Ge6SnSi3C6 (Pm) was studied in PET-OMat-S+D3(BJ) (machine-learned potential), where its polycrystalline P-wave velocity equals 7.210 km s⁻¹, its transverse sound velocity v_t of the polycrystalline aggregate equals 4.366 km s⁻¹ and its θ_D^el equals 595.6 K. Within vdW-DF-cx, a sheet of rhombohedral MgCaP2Se6 (No. 146) (2 layers thick) is found to have a hole effective mass (harmonic mean over directions) of 0.803 m_e.